monoclinic ZrO2 (P21/c), (100) surface, 15.2 Å film | DFT (r2SCAN) | surface energy γ 1.72 J m-2; vs experimental value: ZrO2 (monoclinic, P21/c): mean surface energy 1.9 J/m² (surface enthalpy, derived from experimental data)
ScZr3Si4 (Imm2), (100) surface, 3.8 Å film | DFT (PBE) | work function Φ 3.83 eV
orthorhombic CuSSe (Pmn2_1) | PET-OMAD-S (machine-learned potential) | bulk modulus 84 GPa
ScInN2 (R-3m) | DFT (PBEsol) | mean atomic volume 11.9 Å3/atom